Computed values

TaAl28 (space group I-43m, No. 217); r2SCAN; colour CIELAB (L*) 95; colour CIELAB (a*) 0.00; colour CIELAB (b*) 0.00; colour CIELAB (C*) 0.00
SmDyS2I2 (space group Pmm2); r2SCAN+rVV10 shifted to the HSE06 gap; refractive index at 589 nm (along a) 2.36; refractive index at 589 nm (along b) 2.28; refractive index at 589 nm (along c) 2.23
Li3Ta12O31 (space group Pm, No. 6); r2SCAN; calculated band gap 0.00 eV
CsAuF4 (space group Immm, No. 71); r2SCAN; bulk over shear modulus 2.43; longitudinal sound speed 2.40 km/s; transverse sound speed 1.24 km/s; mean sound speed 1.39 km/s; Debye temperature 155 K; minimum lattice thermal conductivity 0.38 W/(m K)